r2SCAN run on cubic molybdenum (Im-3m, #229), Cl_i migration, Cl in 5-fold Mo coordination at the rate-determining saddle point for three-dimensional diffusion finished: d_min(Cl-Mo) = 2.14 Å, separation of the chlorine atom from the closest ideal Cl-neighboring molybdenum lattice site = 1.67 Å, jump length of Cl = 1.12 Å